According to harmonic transition-state theory on optB88-vdW//rev-vdW-DF2, NH3* dissociation into NH2* + H* on the Mo(110) surface at an acac coverage of 1.7 nm⁻² (1.75 nm² cell, acac: acetylacetonate) (remark: the same calculation in rev-vdW-DF2 missed its lab check on clean surfaces' barriers; the search may have missed a lower arrangement of the layer; any barrier to entering the layer is left out) has a log10 of the unblocked reaction probability per gas-surface encounter at 300 °C (no blocking by the layer) of -1.8.